1. methylated amorphous SiO2 (a model of SiOCH), with 2.8 Si-CH3 and 1.4 OH per nm², tetrakis(dimethylamido)titanium adsorbed, 1.45 nm² cell, gas at 10 Pa: transition-state theory on rev-vdW-DF2//r²SCAN+rVV10 (remark: not checked against measurements; one patch of a glass that a learned potential made; the slab may have a lower form) log10 of the equilibrium fractional coverage by the intact molecule, ignoring reactions (250 °C) -7.7
2. bare Ru(0001), tetrakis(ethylmethylamido)hafnium adsorbed on a full inhibitor layer of acetylacetone (enol) (bound by Hacac → C5H7O2* + ½ H2; 2.5 per nm²), 1.57 nm² cell, gas at 10 Pa: transition-state theory on rev-vdW-DF2//r²SCAN+rVV10 (remark: not checked against measurements; with estimated vibrations) log10 of the equilibrium fractional coverage by the intact molecule, ignoring reactions (250 °C) -7.9
3. bare (110) face of tungsten, MoF6 adsorbed on a full inhibitor layer of butanethiol (bound by BuSH → C4H9* + S* + ½ H2; 2.7 per nm²), 1.48 nm² periodic slab, gas held at 10 Pa: transition-state theory on optB88-vdW//r²SCAN+rVV10 (remark: not checked against measurements; the inhibitors move aside, over an unknown barrier; with estimated vibrations) log10 of the equilibrium fractional coverage by the intact molecule, ignoring reactions (400 °C) 0.0
4. β-Si3N4(0001) surface terminated with 6.0 OH nm⁻² and 6.0 NH nm⁻², HfCl4 adsorbed, 1.50 nm² periodic slab, gas held at 10 Pa: transition-state theory on HSE06-D3(BJ)//r²SCAN+rVV10 (remark: not checked against measurements; includes a surface proton's move; the slab has a lower form) log10 of the equilibrium fractional coverage by the intact molecule, ignoring reactions (250 °C) 0.0
5. a-Al2O3 with a surface OH coverage of 7.2 per nm², 1,2-ethanedithiol adsorbed, 1.11 nm² periodic slab, gas held at 10 Pa: transition-state theory on HSE06-D3(BJ)//r²SCAN+rVV10 (remark: not checked against measurements; one patch of a glass that a learned potential made; the slab has a lower form) log10 of the equilibrium fractional coverage by the intact molecule, ignoring reactions (250 °C) -4.0
6. HfO2(-111) (monoclinic, chlorinated, terminal Cl 2.3/nm², bridging Cl 6.9/nm²), bis(ethylcyclopentadienyl)ruthenium adsorbed, 1.31 nm² periodic slab, gas held at 10 Pa: transition-state theory on rev-vdW-DF2//r²SCAN+rVV10 (remark: not checked against measurements; includes the strain of a crowded layer) log10 of the equilibrium fractional coverage by the intact molecule, ignoring reactions (250 °C) -8.3